DFT results

crystal	space group	system	functional	result
CsSbTeO6	#74	temperature: 300, bands: hse06, carriers: electrons, doping: 19	r2SCAN's bands fitted to HSE06's (with spin-orbit coupling)	electronic band gap used (HSE06 hybrid functional, spin-orbit effects included) 2.63 eV
Al3Si9O3N13	#176	-	r2SCAN	compression modulus 228 GPa
Mg6SiO8	#225	temperature: 300	Boltzmann equation in r2SCAN	mean κ_lat at T = 300 K obtained by solving the phonon Boltzmann equation with r2SCAN force constants 16.97 W m-1 K-1; lowest directional κ_L at 300 K (r2SCAN) 17.0 W m-1 K-1; r2SCAN Boltzmann-transport lattice thermal conductivity anisotropy (highest/lowest direction) at 300 K 1.00; average phonon linewidth-to-frequency ratio at 300 K from the Boltzmann transport equation with r2SCAN 1.04 %; off-diagonal share of the lattice thermal conductivity at 300 K from r2SCAN Boltzmann transport 4.37 %
Sc2ZrO5	#63	-	r2SCAN	Debye velocity v_D 4.52 km s⁻¹; max. P-wave velocity V_P over all directions 8.43 km s⁻¹; speed of the slowest acoustic mode in its slowest direction 2.64 km s⁻¹; polycrystalline acoustic impedance 32.0 MRayl; minimum lattice thermal conductivity at 300 K (Cahill model) 1.23 W m-1 K-1
Th2SiH2S	#164	temperature: 300	Boltzmann equation in r2SCAN	isotropic average of the lattice thermal conductivity at 300 K at the r2SCAN level 13.2 W m-1 K-1; lattice thermal conductivity along the least conductive direction at 300 K (BTE, r2SCAN) 9.41 W m-1 K-1; r2SCAN Boltzmann-transport lattice thermal conductivity anisotropy (highest/lowest direction) at 300 K 1.60; average phonon linewidth-to-frequency ratio at 300 K from the Boltzmann transport equation with r2SCAN 0.75 %; off-diagonal share of the lattice thermal conductivity at 300 K from r2SCAN Boltzmann transport 0.34 %
BaBi2O4	#12	-	r2SCAN+rVV10	lowest optical phonon frequency at Γ 38 cm-1; highest Γ-point phonon frequency including LO–TO splitting 673 cm-1; cross-plane static permittivity ε_s 9.70
K2TlSb	#225	-	r2SCAN+rVV10	formation energy from the elements -0.35 eV per atom
alpha-germanium monosulfide	-	-	PBEsol, with the gap widened to HSE06's	ε_∞ (scissor-corrected to the HSE06 gap) 10.8; static dielectric constant with the band gap corrected to the HSE06 value 18.7